1. tetragonal CuPt2Ti in #139: r2SCAN meta-GGA mean atomic volume 14 Å^3/atom